Task: estimate the GGA-PBEsol result for a surface step running in the [011] direction on the (100) facet with aluminum termination of cubic NiAl in #221 (unreconstructed, one layer high, from the vicinal (6 -1 1) surface with terraces 12.2 Å wide, lowest-energy edge termination in PBEsol at midway chemical potentials, whose least coordinated atom is Al with 7 neighbours, with 1 fewer Al atom per period than the crystal and its terraces would have, for the Ni atom with 8 neighbours within 2.98 Å).
Answer: displacement u$_⊥$ from the bulk lattice site (normal to the vicinal plane, positive outwards) -0.17 Å, average relative bond-length change Δd/d$_{bulk}$ -4.2 % and mean energy of the filled d states (E$_F$ set to zero) -1.89 eV

Task: estimate the ωB97M-V/SMD//B3LYP-D4 result for H$_2$O$_2$ + Ga(OH)$_2$(OGa(OH)$_2$(H$_2$O))(H$_2$O) → Ga(OH)$_2$(OOH)(H$_2$O) + Ga(OH)$_3$(H$_2$O) in aqueous solution (undissociated molecules at 1 mol/L in pure water, no explicit solvent) (remark: checked against only a few measurements).
Answer: reaction Gibbs energy Δ$_r$G at 25 °C 47.5 kJ/mol and reaction electronic energy 59.3 kJ/mol

Task: estimate the HISS result for normal Si-Si bond near the interface between Si(001) and SiO$_2$ (0.2 Å into the amorphous SiO2 from interface 2) (remark: one site in one model; shallow levels aren't counted).
Answer: stable charge q for E$_V$ ≤ E$_F$ ≤ E$_C$ of Si 0.00 e

Q: What does LAK + Landauer transport give for the NiAl(110)/TaN(111)/NiAl(110) sandwich with CsCl-type NiAl and 7 atomic planes of N-terminated rock-salt TaN (listed from the bottom up, matched at 8:11:8 surface cells, strained by up to 2.4%, each crystal's close-packed rows turned from the last one's by 8° then 8°) (remark: the same calculation in r2SCAN missed its lab check on sharp joins of pure metals; an idealized interface; a lower structure may exist)?
A: The RA product is 7.64 fΩ m², the average reflection probability R is 88.7 % and the Landauer G/A is 0.1161 ×10¹⁵ S/m².

Task: estimate the CCSD(T)//ωB97X-D3(BJ) result for the gas-phase ion-pair formation e⁻ + SiCl2(NHMe2) → SiCl2⁻ + HNMe2⁺ + e⁻ (remark: not checked against measurements).
Answer: E$_{th}$ (thermochemical, 0 K) 8.35 eV

Q: What does ωB97X-D3(BJ) give for gaseous Si(vinyl)F3 (name: trifluoro(vinyl)silane)?
A: The r(Si-C) (center to ligand) is 1.827 Å, the r(Si-F) (center to ligand) is 1.583 Å, the θ$_{min}$(C–Si–F) is 110 deg, the θ$_{max}$(C–Si–F) is 112 deg, the θ$_{min}$(F–Si–F) is 106 deg and the maximum bond angle θ(F-Si-F) is 108 deg.

Task: estimate the HSE06 hybrid DFT result for a vacancy–Cu defect pair (Vac$_{\mathrm{Zn}}$–Cu$_{\mathrm{Zn}}$) in wurtzite ZnO (charge +1, spin 2, about C1 symmetry, nucleus: O with 1 Cu at 1.94 Å and 3 Zn at 1.94 to 2.01 Å, 1.94 Å from the atom with the most spin) (remark: the ground state is unsure; sensitive to the k-mesh).
Answer: isotropic part of the ¹⁷O hyperfine tensor -2.74 MHz, oxygen-17 anisotropic hyperfine constant b, defined by A∥ = a + 2b 1.74 MHz, ¹⁷O C$_Q$ 0.94 MHz, η$_{EFG}$ 0.80, atomic spin population (Voronoi partitioning) 0.074 electrons and s-orbital spin population in the atom's PAW sphere 0.002 electrons

Q: What does GGA-PBEsol give for monoclinic (P21/c) ZrO2 with Ge on 3.12% of the cation sites (stress-free, one quasi-random Zr31GeO64 cell)?
A: The mean static k value at fixed strain is 20.6, the smallest principal static relative permittivity, strain-clamped is 17.1, the intermediate principal static dielectric constant at constant strain is 21.2 and the maximum principal value of the clamped static dielectric tensor (constant strain) is 23.4.